{"formula": "amorphous InGaZnO4", "case": "Zn atom (with a share of the trapped electrons; neighbours O at 1.98, 2.01 and 2.08 Å; nearest metal In at 2.71 Å; 1.56 Å from the defect) at an O vacancy (charge 0; the missing O was bonded to 3 In and 1 Zn; nearest metals Zn at 1.6 Å, In at 2.0 Å, In at 2.3 Å, In at 2.5 Å and Zn at 3.0 Å)", "xc": "HSE06 on r²SCAN geometries", "remark": "such values missed their lab check; a learned potential made the glass", "quadrupole coupling C_Q of ⁶⁷Zn [MHz]": -14.4, "field-gradient asymmetry η": 0.63}